DFT results

organosilicate glass (SiCOH) in porous form (methyl:Si = 2:3, cell formula Si27C18O45H54), reaction Si-CH3 + HBr → Si-Br + CH4 of one molecule with one Si-CH3 bond, at one 1.84 Å bond picked as typical, with the attacked Si bonded to 3 O and 1 C, and the leaving C to 3 H and 1 Si at angles of 110°, 110° and 112° to the bond | rev-vdW-DF2 on r²SCAN+rVV10 geometries (remark: barely checked against measurements; the glass is a bond-switching model; probably about 0.2 eV too low, to judge by coupled cluster on molecules) | energy of the transition state with respect to the separated reactants (free molecule and glass): 1.60 eV | activation barrier ΔE‡ referenced to the molecule's most stable precursor state at the bond: 1.91 eV
decomposition of the NH adsorbate to H and N adatoms on platinum (111) | rev-vdW-DF2 (remark: this method missed its lab check) | activation barrier relative to the adsorbed reactant: 1.31 eV